* Ga2In4Sb5P (C2): DFT-PBEsol formation enthalpy 0.0 eV/atom
* Ta2CN (P-6m2), (11-20) slab, 4.5 Å slab: DFT-PBEsol (remark: doubtful) N(E) within ~0.2 eV of EF 0.687 states/eV per atom
* IrF4 (Fdd2), (100) surface, 7.0 Å film: DFT-PBEsol average distance from each atom to its closest neighbor 1.865 Å, slab thickness between the outermost nuclei 8.939 Å, shortest interatomic distance 1.831 Å
* AlCoRu (F-43m), neutral aluminum antisite on the ruthenium site (Al(Ru)), pure-element reservoirs, 24-atom supercell: DFT-PBEsol formation energy E_f 0.2 eV
* SrSnO3 (R-3c), Ag substituting for Sr, 12.5% Ag: DFT-r2SCAN a-axis length 5.734 Å, cell parameter along the c axis 13.90 Å, average distance from the dopant site to its 3 nearest neighbors 2.392 Å, relative change in mean atomic volume -0.567 %
* CoAsO4 (Pnc2), neutral missing oxygen atom (V(O)) (next to 1 As and 2 Co), 48 atoms/cell: DFT-PBEsol computed largest gap near EF 0.207 eV, computed energy gap between occupied and unoccupied states 0.207 eV
* NbHf2VC4 (P-1), boron-on-carbon substitution (B(C)) (next to 3 Hf, 1 Nb and 2 V), 1 out of 16: DFT-HSE06 (remark: doubtful: it includes the strain energy of another functional's geometry) substitutional energy 0.4 eV
* AlNi4Hf2Mg (P-3m1), (10-10) slab, 3.6 Å slab: DFT-HSE06 N(E) within ~0.2 eV of EF 0.526 states/eV per atom